formula & case & functional & remark & E_seg(6→3), negative = favourable [eV] & segregation energy from layer 6 to layer 4, negative if favorable [eV] \\
\hline
Ge(110) surface covered with adsorbed hydrogen & neutral Se atom on Ge's site, surface supercell of 1.36 nm² & rev-vdW-DF2//r2SCAN+rVV10 & r2SCAN+rVV10 missed its lab check & 0.02 & -0.02 \\